Simulation summary

Crystal	Symmetry	Case	Theory	Remark	Result
LaAg2	Imma, #74	-	r2SCAN	-	G 15 GPa; modulus of elasticity 41 GPa
Ba15SrTi24O64	Cm	-	r2SCAN	-	ρ 4.80 g/cc; energy above the lowest-energy combination of other phases 77 meV atom⁻¹; E_coh per atom 6.45 eV per atom
Pd2TlPb3	Fmm2, #42	-	RPBE	-	*OH adsorption energy ΔE from RPBE 0.39 eV; difference in adsorption energies ΔΔE_ads(OH − OOH) at the RPBE level -3.24 eV
AgCuHgSnSe4	I-4, #82	-	r²SCANh	-	volume 26.2 Å³/atom
(010)-oriented Ca3PbS4 surface	Pmmm, #47	-	HSE06, as a correction to r²SCAN+rVV10	from the mean of two faces 0.5 eV apart	ionization energy of the lowest-energy surface (HSE06) 4.49 eV; electron affinity (EA) from the HSE06 hybrid functional 1.91 eV
half-Heusler TiPtSn	-	-	HSE06	-	theoretical direct band gap 2.18 eV; theoretical band gap with SOC 1.25 eV
TaZn3	Pm-3m	(111) surface	BEEF-vdW, on RPBE's structures	-	BEEF-vdW oxygen adsorption energy E_ads -1.75 eV
ordered Cd0.75Zn0.25Te	I-42m, #121	substitutional thallium on the zinc site (Tl_Zn)	the study of a defect (r²SCAN+rVV10, against HSE06's band edges, with one trapped carrier's self-interaction removed)	-	defect formation energy (DFE) with EF at the center of the band gap, under defect-favoring growth conditions 0.64 eV; formation energy of the defect on its preferred site (Fermi level at midgap, most favourable chemical potentials) 0.64 eV
Mg2BiN	R-3m, #166	-	HSE06	-	theoretical band-gap energy 0.00 eV
(201)-oriented Sn4SbSe7 surface	Cm, #8	-	RPBE	-	γ_surf 0.05 J/m²
CaPb31Se32	Pm-3m, #221	-	HSE06	-	theoretical band-gap energy 0.75 eV
CoRh2Se4	C2/m, #12	-	r2SCAN	-	volume 18.6 Å³/atom
Rb2ZnSnSe4	Fddd, #70	-	HSE06	-	theoretical band-gap energy 2.70 eV
Sn3Se4	R-3m, #166	-	r2SCAN	-	volume 27.3 Å³/atom
(10-2)-oriented Ag8InGa7O16 surface	P1, #1	-	r2SCAN	-	γ_surf 1.01 J/m²
Ra3Lu4O9	R-3, #148	-	r²SCAN+rVV10	-	bulk modulus B 122 GPa
dolomite-type MgCd(CO3)2	-	-	r²SCAN+rVV10	-	ρ 4.21 g/cc; energy above the lowest-energy combination of other phases -7 meV atom⁻¹; E_coh per atom 5.46 eV per atom
MgMoB4	P6/mmm, #191	-	r²SCAN+rVV10	-	formation energy from the elements -0.32 eV per atom
Ti15VO24	P1, #1	-	r²SCAN+U	-	theoretical band-gap energy 0.90 eV
(211)-oriented AgAlSnSe4 surface	I-4, #82	-	r2SCAN	-	γ_surf 0.47 J/m²
Sr2MgTeO6	C2/m	-	r2SCAN	-	volume 12.4 Å³/atom
Ag2BeGeSe4	I-4, #82	-	r²SCAN+rVV10	-	bulk modulus B 62 GPa
BaLaAgSe3	Cmcm	-	DD-RSH-CAM with spin-orbit coupling	-	theoretical DD-RSH-CAM direct–fundamental gap difference Eg,dir − Eg 0.34 eV
(210)-oriented SrAu2Zn9 surface	I41/amd, #141	-	r2SCAN	-	electron work function 3.84 eV
Cs2AgTaSe4	Fddd, #70	-	r2SCAN	-	G 7 GPa; modulus of elasticity 18 GPa
HfBr2F2	P4/mmm, #123	-	HSE06+D3	-	total magnetic moment per atom 0.00 μ_B/atom
HfSn2O6	Pnnm, #58	-	r2SCAN	-	bulk modulus B 214 GPa
PrPt2In6Sn	I4/mmm, #139	-	r²SCAN+rVV10	-	bulk modulus B 85 GPa
(116)-oriented Nb2W3Mo4 surface	I4/mmm, #139	-	r2SCAN	-	γ_surf 3.37 J/m²
La2MgRuO6	R-3, #148	-	r2SCAN	-	G 74 GPa; modulus of elasticity 193 GPa
Ca2Rh3Al	R-3m	-	r2SCAN	-	bulk modulus B 115 GPa
Sc5Al	Cmmm	-	r2SCAN	-	ρ 3.03 g/cc; energy above the lowest-energy combination of other phases 56 meV atom⁻¹; E_coh per atom 4.10 eV per atom; density of states at the Fermi level 0.54 per eV per atom